First-principles data

Compound & Space group & Case & Method & Remark & Result & measured \\
\hline
trigonal PbSSeZn & P3m1 & - & PBE+D3(BJ) & - & computed largest energy gap near the Fermi level 0.261 eV; computed highest occupied to lowest unoccupied eigenvalue gap 0.261 eV & - \\
cubic titanium oxide (TiO$_{2}$) & Fd$\bar{3}$m & neutral missing Ti atom, 24-atom cell & r²SCANh & - & computed largest energy gap near the Fermi level 3.158 eV; computed highest occupied to lowest unoccupied eigenvalue gap 0.000 eV; net μ$_{spin}$ per cell 4 μB; maximum site-projected spin moment 0.801 μB & undoped TiO2 (phase not stated): band gap 3.2 eV (bulk) \\
tetragonal scandium indium nitride (Sc$_{2}$InN$_{3}$) & I4/mmm & neutral missing In atom, 30-atom cell & HSE06 hybrid DFT & doubtful: the moment doesn't fit the electron count, so bands are partly filled on this k-mesh & computed largest energy gap near the Fermi level 1.231 eV; computed highest occupied to lowest unoccupied eigenvalue gap 0.000 eV; net μ$_{spin}$ per cell 1.748 μB; maximum site-projected spin moment 0.137 μB & - \\
trigonal ordered Cd$_{0.5}$Mg$_{0.5}$S$_{0.5}$Se$_{0.5}$ & P3m1 & - & HSE06 hybrid DFT & - & computed largest energy gap near the Fermi level 2.727 eV; computed highest occupied to lowest unoccupied eigenvalue gap 2.727 eV & - \\
InGa3Se4 & P21/m & - & HSE06 hybrid DFT & - & computed largest energy gap near the Fermi level 1.468 eV; computed highest occupied to lowest unoccupied eigenvalue gap 1.468 eV & - \\
rhombohedral yttrium scandium nitride (YSc$_{4}$N$_{5}$) & R$\bar{3}$m & Si-on-N substitution (site 1 of 3), 1 in 15 & HSE03 & - & computed largest energy gap near the Fermi level 0.425 eV; computed highest occupied to lowest unoccupied eigenvalue gap 0.000 eV & - \\
cubic KO$_{3}$Ta & - & - & TPSS & - & computed largest energy gap near the Fermi level 2.170 eV; computed highest occupied to lowest unoccupied eigenvalue gap 2.170 eV & band gap 3.5 eV (perovskite) \\
HfZrGe2O8 & I-4 & neutral Hf-on-Ge antisite (site 2 of 2), 24-atom cell & r2SCAN meta-GGA & - & computed largest energy gap near the Fermi level 4.693 eV; computed highest occupied to lowest unoccupied eigenvalue gap 4.693 eV & - \\
triclinic BiSb$_{3}$Se$_{2}$Te$_{4}$ & P1 & neutral Bi-on-Sb antisite defect (site 1 of 3), 30-atom cell & HSE06 hybrid DFT & - & computed largest energy gap near the Fermi level 0.390 eV; computed highest occupied to lowest unoccupied eigenvalue gap 0.390 eV & - \\
monoclinic ordered In$_{0.25}$Ga$_{0.25}$Al$_{0.5}$P & Pm & neutral In self-interstitial, 32-atom cell & LAK & - & computed largest energy gap near the Fermi level 1.574 eV; computed highest occupied to lowest unoccupied eigenvalue gap 0.000 eV & - \\
orthorhombic ordered Al$_{0.75}$In$_{0.25}$P$_{0.25}$As$_{0.75}$ & Amm2 & neutral As-on-In antisite defect, 32-atom cell & HSEsol & - & computed largest energy gap near the Fermi level 0.638 eV; computed highest occupied to lowest unoccupied eigenvalue gap 0.638 eV & - \\
rhombohedral As$_{5}$Ga$_{6}$Sb & R3 & Al-on-Ga substitution (site 3 of 4), 1 in 12 & DFT (PBEsol) & - & computed largest energy gap near the Fermi level 0.272 eV; computed highest occupied to lowest unoccupied eigenvalue gap 0.272 eV & - \\
rhombohedral ordered LiCd$_{0.5}$Zn$_{0.5}$P & R3m & Bi-on-Cd substitution, 25% Bi & DFT (PBE) & - & computed largest energy gap near the Fermi level 0.278 eV; computed highest occupied to lowest unoccupied eigenvalue gap 0.000 eV & - \\
trigonal ordered In$_{0.5}$Ga$_{0.5}$S$_{0.25}$Se$_{0.75}$ & P3m1 & neutral missing Se atom (site 2 of 3), 32-atom cell & HSE06@PBE & - & computed largest energy gap near the Fermi level 0.710 eV; computed highest occupied to lowest unoccupied eigenvalue gap 0.710 eV & - \\
tetragonal indium aluminum arsenide (In$_{2}$AlAs$_{3}$) & I$\bar{4}$m2 & Se-on-As substitution (next to 2 Al and 2 In), 1 in 15 & r2SCAN meta-GGA & - & computed largest energy gap near the Fermi level 0.665 eV; computed highest occupied to lowest unoccupied eigenvalue gap 0.000 eV & - \\
rhombohedral magnesium aluminum oxide (MgAl$_{2}$O$_{4}$) & R3m & - & r2SCAN meta-GGA & - & computed largest energy gap near the Fermi level 5.415 eV; computed highest occupied to lowest unoccupied eigenvalue gap 5.415 eV & - \\